1. gallium(II) oxide [Immm, orthorhombic]: HSE calculated minimum vertical band gap 3.076 eV
2. PtSe [R3m, rhombohedral]: r2SCAN+SOC calculated energy band gap 0.00 eV